YCoO3 (Pnma), Y vacancy
functional: r2SCAN with HSE06 band edges
remark: further charges may be stable
ZPL for capture of a valence-band hole (initial charge state 0): 1.64 eV
reorganisation energy λ for hole capture by a centre of charge 0: 0.22 eV
average vibrational quantum for hole capture by a center of charge 0: 48 meV
lower limit of the Huang-Rhys parameter for hole capture at q = 0: 4.5
classical barrier ΔEb for non-radiative hole capture in the 0 charge state: 2.33 eV
free-to-bound emission peak (radiative hole capture, initial q = 0): 1.42 eV

K2LiAlP2 (Ibam), (101) surface, ending in KP over LiAl, from the bulk band edges
functional: HSE
electron affinity: 1.2 eV

YRu2Si2 (I4/mmm), (001) surface, ending in half a plane of Y over Si
functional: r²SCAN
out-of-plane displacement of outer yttrium atoms (positive away from the slab centre): -0.44 angstrom

Mg₂TeS (P3m1), F dopant on a S site
functional: r2SCAN+rVV10 with HSE06 band edges
300 K emission peak width (FWHM) for capture of a VBM hole by the 0 charge state: 0.57 eV

cubic WSnO₄, (2 0 1) slab, top layer O, then O, Sn (out of SnO), O (out of SnO) and SnW
functional: r²SCAN
energy of occupied surface states above the valence band maximum: 0.11 eV
bulk CBM minus lowest unoccupied surface-state energy: 0.27 eV
mean of the two principal surface stresses (tension positive): 0.1 N/m

Cs2RbInP2 (Ibam), Ba on Cs's site
functional: DD-RSH-CAM
trap level Et − Ev (0/1+): 1.89 eV
trap depth Ec − Et (0/1+): 0.03 eV

SnLa₆O₁₂ (P1̄), (2 0 1̄) slab, top layer O, then 3 O
functional: r²SCAN
surface formation energy: 0.6 J m⁻²

Co3InSnS2 (R-3m), interstitial H, in the growth that favours it most
functional: r2SCAN with HSE06 band edges
formation energy with the Fermi level at midgap: 1.06 eV

TiY₅N₆ (C2/m)
functional: r²SCAN
mean atomic volume: 14 Å3/atom

Co₅Ta₄As₅ (I4̄), H in an interstitial position, in the growth regime where the defect forms most readily
functional: r2SCAN with HSE06 band edges
E_form at the VBM (q = +1): 0.10 eV
E_form at the VBM (q = -1): 3.35 eV

ZrO2, La migration by the vacancy mechanism, monoclinic, on Zr's site, paired with a vacancy of Zr, charge -5
functional: HSE
remark: this method missed its lab check
barrier height for migration in the [0 0 1] direction: 2.78 eV

GaSe₂ (P1), Se-site vacancy, Wyck. 1a, frac. coords. 0.5 0.89 0.24
functional: r2SCAN+rVV10 with HSE06 band edges
remark: From another starting structure this defect rearranged the whole cell, so a lower form exists, its energies are upper limits, and its levels may be wrong
trap level Et − Ev (1-/0): 1.02 eV
trap depth Ec − Et (1-/0): 0.58 eV
trap level Et − Ev (2-/1-): 1.54 eV
trap depth Ec − Et (2-/1-): 0.06 eV

GaCr (R3̄m), (101̄1) slab, top layer Cr₂Ga, then 3 Cr and, on the other side, top layer Cr, then 2 Ga
functional: r²SCAN
average surface energy: 1.33 J m⁻²
isotropic part of the mean tensile surface stress: 1.1 N/m

hexagonal Ge₂Sb₂Te₅, neutral Te-site vacancy, under Te-rich growth conditions, lattice site 2d (1/3, 2/3, 0.41)
functional: r2SCAN+rVV10
defect formation energy: 1.6 eV

β-Si₃N₄, complex of antisite Si on the N sublattice and a Mg dopant on a Si site
functional: r²SCAN
E_bind (energy released on pairing) for (Mg_Si–Si_N)¹⁺ from Mg_Si⁰ + Si_N¹⁺: 4.83 eV
E_bind (energy released on pairing) for (Mg_Si–Si_N)⁰ from Mg_Si¹⁻ + Si_N¹⁺: 2.70 eV
E_bind (energy released on pairing) for (Mg_Si–Si_N)¹⁻ from Mg_Si²⁻ + Si_N¹⁺: 0.58 eV
E_bind (energy released on pairing) for (Mg_Si–Si_N)²⁻ from Mg_Si²⁻ + Si_N⁰: 0.34 eV
E_bind (energy released on pairing) for (Mg_Si–Si_N)³⁻ from Mg_Si²⁻ + Si_N¹⁻: -1.19 eV

As₀.₂₅Sc₃.₇₅C₃ (I4̄3d), chemically disordered alloy
functional: r²SCAN
formation energy from the elements: -0.5 eV/atom